First-principles data

rutile titania, Mg_Ti-V_O pair, charge -1, spin 1/2, about C1 symmetry, nucleus: Ti with 6 O at 1.92 to 2.00 Å, 3.58 Å from the atom with the most spin, mean of 2 alike / DD-PBE0 on HSE06 geometries (remark: hardly checked against measurements for such a metal; much of the isotropic part may be the PAW potential's error; the orbital term is left out, and may be large) / isotropic part of the ⁴⁷Ti hyperfine tensor: -1.92 MHz